Calculated properties

1. CoCu in P-6m2, (11-20) surface, 7.5 Å film: optB86b-vdW magnetic moment per atom 0.82 Bohr magnetons per atom
2. BST50 in R3m, rhombohedral: rigid-ion Morse (force field) (remark: doubtful: this method may have relaxed the cell to another structure than the given one) average volume per atom 12.5 Å3/atom